Crystal; Space group; Method; K0 [GPa]
CdInAlS4; I-4; r2SCAN+rVV10; 40
Cu2Ag7; I4/mmm; r2SCAN; 112
CuAg8; I4/mmm; r2SCAN; 108
Ba2Si3O8 (dibarium trisilicate); P21/c; r2SCAN; 64
ThMn2Co3; P6/mmm; r2SCAN; 128
Cr3O8; C2/m; r2SCAN+U+rVV10; 37
Nb4WSe10; R3m; r2SCAN+rVV10; 46
Mg3ReN4; Pmn21; r2SCAN; 127